orthorhombic AuLaO3 in Ama2, #40 by TM → energy of formation -2.0 eV/atom
hexagonal Fe3Mn in P6_3/mmc, #194 by OFR2 (remark: doubtful) → energy of formation 0.1 eV/atom
orthorhombic In2LaO4 in Cmcm, #63 by HSE → energy of formation -2.0 eV/atom
monoclinic Hg2Pb3Te6Zn in Cm, #8 by GGA-PBEsol → energy of formation -0.2 eV/atom
monoclinic FeLaO6SnSr in Pc, #7 by MS0 (remark: not the ground state; doubtful: it includes the strain energy of another functional's geometry) → energy of formation -2.5 eV/atom
tetragonal AuVZr2 in P4/mmm, #123 by AM05 (remark: doubtful: it includes the strain energy of another functional's geometry) → energy of formation -0.2 eV/atom
monoclinic SnTe4Y2 in Cm, #8 by r²SCAN → energy of formation -1.3 eV/atom
orthorhombic HgPb2Te4Zn in Cmmm, #65 by GGA-PBEsol → energy of formation -0.2 eV/atom
Hf6RhSn2 in P-62m by r²SCAN → energy of formation -0.5 eV/atom
cubic FeRhZr2 in Fm-3m, #225 by r²SCAN → energy of formation -0.5 eV/atom
hexagonal GaGeY in P6_3/mmc, #194 by r²SCAN → energy of formation -0.7 eV/atom
SrCaMgPAs in Cmc21 by HSE → energy of formation -1.2 eV/atom
Ba3GeTe4 in P4/mmm by GGA-PBEsol → energy of formation -1.2 eV/atom
Pb2Sn2SeS3 in Cmmm by N12 → energy of formation -0.4 eV/atom
Mg2TiSiN4 in Pmn21 by RPA@r2SCAN → energy of formation -1.3 eV/atom
cubic Br6Tl2W in Fm-3m, #225 by GGA-PBEsol → energy of formation -0.7 eV/atom
cubic Cu2GaMn in Fm-3m, #225, started as Fm-3m by rSCAN (remark: doubtful: it includes the strain energy of another functional's geometry) → energy of formation -0.2 eV/atom
Fe4Al in I4/m by WC (remark: doubtful: it includes the strain energy of another functional's geometry) → energy of formation -0.1 eV/atom
CsTaF6 in R-3 by GGA-PBEsol → energy of formation -3.3 eV/atom
MoNbS4, sheet by HSE (remark: doubtful: it includes the strain energy of another functional's geometry) → energy of formation -1.0 eV/atom
rhombohedral CaPS3 in R-3, #148 by r2SCAN+rVV10 (remark: doubtful: it includes the strain energy of another functional's geometry) → energy of formation -1.3 eV/atom
Cs3RbK2As2 in P3m1 by PBEsol+D3(BJ) (remark: doubtful: it includes the strain energy of another functional's geometry) → energy of formation -0.4 eV/atom
monoclinic CrRh2Te4 in C2/m, #12 by WC (remark: doubtful: it includes the strain energy of another functional's geometry) → energy of formation -0.3 eV/atom
CdHgZn3Te5 in R3m by r²SCAN → energy of formation -0.5 eV/atom